| Compound | Case | Functional | Remark | Difference in vacancy-mediated diffusion activation energy from Pd self-diffusion, taken as barrier difference less vacancy binding energy [eV] |
|---|---|---|---|---|
| Si substituting for Pd in amorphous Pd$_{80}$Si$_{20}$ | arithmetic mean over sites | r2SCAN | this method missed its lab check; a learned potential made the glass; some hops differ from the host atom's; only 2 sites gave a value; sites were chosen for an easy hop of the host's atom | -0.37 |